DFT results

r2SCAN meta-GGA run on (011)-twinned MnP-type NiSi with Ni replaced by Cl at the twin boundary, GB solute coverage = 1.51 atoms nm⁻² finished: nearest-neighbour Cl–Ni spacing (minimum) = 2.17 Å, nearest-neighbour Cl–Si spacing (minimum) = 2.21 Å, net Bader charge of the Cl solute atom = -0.83 e, segregation-induced normal expansion of the grain boundary, relative to the undecorated boundary = 0.24 Å